Simulation summary

r2SCAN run on Cs2SiSb2 in Ibam finished: density = 4.09 g/cm³, energy above competing phases = 33 meV/atom, cohesive energy = 2.69 eV/atom
r2SCAN run on MgScNb2N5 in P2/m, No. 10 finished: density = 4.64 g/cm³, cohesive energy = 6.07 eV/atom